Ni4Sn3Si (Pm, No. 6), -1.5% equibiaxial strain in (010)
functional: PBEsol
near-Fermi-level density of states (DOS, window half-width ≈ 0.2 eV): 0.304 states/eV per atom
E_strain: 2.446 meV/atom
average in-plane normal stress (+ tensile, − compressive): -1.187 GPa

SrCd2Sb2 (P-3m1, No. 164), fixed BaCd2Sb2 cell
functional: PW91
remark: doubtful
near-Fermi-level density of states (DOS, window half-width ≈ 0.2 eV): 0.039 states/eV per atom

MgZnO2 (Pmc21)
functional: r2SCAN
average volume per atom: 12 A^3/atom

AuZn2Ga2 (Ccc2), -1% biaxial strain in the (010) plane
functional: PBE
d_max from Zn to its first coordination shell: 3.068 Å

HfNbN2 (Cm, No. 8)
functional: r2SCAN+rVV10
near-Fermi-level density of states (DOS, window half-width ≈ 0.4 eV): 0.321 states/eV per atom

Co7Ge2Si2 (P3m1, No. 156)
functional: LDA
cell length a: 3.824 Å
unit-cell edge length c: 9.637 Å
density: 8.355 g/cm^3
nearest-neighbor distance averaged over all atoms: 2.261 Å

WIr3O8 (C2/m, No. 12)
functional: PET-MAD-S 1.6 (machine-learned potential)
average volume per atom: 11 A^3/atom

Sc4YAlN6 (C2/m, No. 12)
functional: LDA
remark: doubtful: it includes the strain energy of another functional's geometry
formation energy per atom: -2.1 eV atom⁻¹

Cd2PI (P3m1, No. 156), -2.4% equibiaxial strain in (0001)
functional: rev-vdW-DF2
cell length a: 4.287 Å
unit-cell edge length c: 7.738 Å
density: 5.159 g/cm^3
nearest-neighbor distance averaged over all atoms: 2.599 Å
smallest first-neighbour distance of phosphorus: 2.459 Å
d_max from P to its first coordination shell: 2.485 Å

LiVF3 (R-3, No. 148), -0.5% equibiaxial strain in (0001)
functional: PBEsol
(0001) out-of-plane strain: 0.414 %

TiVSi4 (P2/c, No. 13), under uniaxial strain of -1% in the [100] direction
functional: r2SCAN
d_max from Ti to its first coordination shell: 2.732 Å
strain averaged over the two transverse directions: 0.260 %

Mg2SeTe (R3m, No. 160)
functional: r2SCAN
formation energy per atom: -1.2 eV atom⁻¹